Calculated properties

CsFeS2O8 [P-3], neutral S vacancy, 36-atom cell by GGA-PBEsol (remark: not the ground state) → maximum spin magnetic moment on a single atom 3.915 Bohr magnetons
AlZnNi4Hf2 [P-3m1, #164] by GGA-PBEsol → C33 265.4 GPa, C44 62.49 GPa, Poisson's ratio (Hill) 0.331, isotropic aggregate V_P 5.002 km/s, polycrystalline transverse sound velocity 2.514 km/s, θ_D^el 348.8 K
La6AsP2Te3 [P-1], neutral Te vacancy (site 1 of 2), 36-atom cell by r²SCAN → DOS within ~0.4 eV of E_F 0.481 states/eV per atom
HfCrAl6 [P4/mmm], neutral Cr vacancy, 32-atom cell by r2SCAN+SOC → DOS within ~0.4 eV of E_F 0.299 states/eV per atom, cell spin magnetic moment 5.487 Bohr magnetons, maximum spin magnetic moment on a single atom 2.787 Bohr magnetons, maximum absolute local orbital moment 0.006 Bohr magnetons
ZrNi2Ge2 [I4/mmm, #139], (100) facet, 7.6 Å film by HSE06 → DOS within ~0.2 eV of E_F 0.578 states/eV per atom
BaCa4Te2Se3 [Cm] by HSE06 → cell volume per atom 30.8 Å³ per atom
Ga2AgAu4La [R-3m, #166], neutral La interstitial (La_i), 32-atom cell by GGA-PBEsol → DOS within ~0.4 eV of E_F 0.401 states/eV per atom
WTa3O6 [R3, #146] by LDA → DOS within ~0.4 eV of E_F 0.529 states/eV per atom
Y3Si [Pnma, #62], (010) facet, 13.6 Å film by HSE06 → calculated band gap 0.00 eV
HfZr2TiSi8 [Amm2], neutral Hf-on-Zr antisite, 36-atom cell, from the pure elements by HSE06 (remark: doubtful: it includes the strain energy of another functional's geometry) → formation energy 0.36 eV
Ag6AuPd [P-6m2, #187], neutral Ag interstitial (Ag_i), 24-atom cell, from the pure elements by r²SCAN → formation energy 2.77 eV
ordered AuBr0.5I0.5 [P42cm, #101], freestanding sheet, 2 layers by rVV10 (remark: doubtful) → ionisation energy 4.55 eV